Crystal, Symmetry, Case, Theory, Remark, Result, measured
Pd2CuAgSn8, I4/mmm, -, GGA-PBEsol, -, theoretical band gap 0.00 eV, -
tetragonal Zr₄AgCu, P4/mmm, -, EAM (force field), doubtful: it relaxed to a cell whose proportions differ from the given one's by over 8%, bulk modulus 108 GPa, -
monoclinic ordered AlP₀.₆₂₅Sb₀.₃₇₅, Pm, +0.75% biaxial strain in the (010) plane, optB86b-vdW, -, theoretical band gap 0.49 eV, -
tetragonal ordered K₀.₅Rb₁.₅PtH₂, P-4m2, -0.8% uniaxial strain along [100], AM05, -, "energy relative to the unstrained cell 0.155 meV/atom; uniaxial stress, positive in tension -0.205 GPa", -
trigonal PbCdSSe, P3m1, -, PET-OMAD-S (machine-learned potential), -, elastic constant C44 15.49 GPa; Poisson's ratio (Hill average) 0.338; longitudinal speed of sound in a polycrystal 3.217 km/s; transverse speed of sound in a polycrystal 1.591 km/s; elastic Debye temperature 176.1 K, -
rhombohedral ordered Cd₀.₂₅Zn₀.₇₅S₀.₇₅Se₀.₂₅, R3m, -, HSE06, -, theoretical smallest direct gap 2.344 eV, -
BiTeH, P-1, -, LDA, without LO-TO splitting, top optical phonon 3971 cm⁻¹, -
monoclinic Sn₃SSe₂, C2/m, -, r²SCAN, -, volume 26.3 Å³ per atom, -
triclinic Cd₂Mg₃ZnTe₆, P1, -, SevenNet-0 (machine-learned potential), -, energy of formation -0.70 eV per atom, -
beta-gallia, -, +1% uniaxial strain along [010], r²SCAN, without LO-TO splitting, top optical phonon 759 cm⁻¹, "unstrained Ga2O3 (β, C2/m): highest zone-centre phonon = 763 cm⁻¹ (298 K, Ag(10), highest Raman-active mode)"
Ruddlesden-Popper Ba2SnO4, I4/mmm, +3% shear strain between [001] and [100], CHGNet 0.3.0 (machine-learned potential), -, energy relative to the unstrained cell 1.603 meV/atom; shear stress 1.016 GPa, -
hexagonal MoNiSn, P6₃/mmc, -, PBEsol+SOC, -, density of states within about 0.2 eV of the Fermi level 1.234 states/eV per atom, -
tetragonal TaVSn₂, I4mm, at 2 GPa, PET-OMAD-S (machine-learned potential), without LO-TO splitting, top optical phonon 240 cm⁻¹, -
orthorhombic ordered CaAuAs₀.₇₅P₀.₂₅, Fmm2, -, AM05, -, volume 21.9 Å³ per atom, -
BaCdSn2Te4, P2/m, -, r²SCAN+SOC, -, energy of formation -0.66 eV per atom, -
hexagonal Cu₆Ge₂S, P-62m, -, r²SCAN, -, density of states within about 0.2 eV of the Fermi level 0.285 states/eV per atom, -